DFT results

When one boron atom incorporated substitutionally on the silicon sublattice of tetragonal MoSi2 at 2.3 Å below the Mo/Si-terminated (110) surface is calculated with r2SCAN+rVV10 on rescaled rev-vdW-DF2 geometries (remark: the same calculation in rev-vdW-DF2 missed its lab check on pure metals), the substitution energy of B for Si (B referenced to gas-phase BH3 minus 3/2 H2, Si to solid Si) is 0.68 eV and the segregation energy relative to the equivalent site 4.5 Å below the surface (negative if this site is favored) is -0.10 eV.
When gaseous CoH (name: cobalt monohydride) is calculated with binary-encounter-Bethe (BEB) theory on Hartree-Fock orbitals with an ωB97M-V threshold (remark: not checked against measurements; Hartree-Fock's electronic state may differ from DFT's), the total electron-impact ionization cross section at 70 eV is 4.06 Å², the total electron-impact ionization cross section at 100 eV is 3.87 Å², the total electron-impact ionization cross section at 200 eV is 3.16 Å², the total electron-impact ionization cross section at 500 eV is 2.03 Å² and the total electron-impact ionization cross section at 1000 eV is 1.30 Å².